First-principles data

HSE06 hybrid DFT run on (110)-oriented Cs2F6IrK surface (Fm-3m), film 12.8 angstroms in thickness finished: ionization potential (IP) = 4.99 eV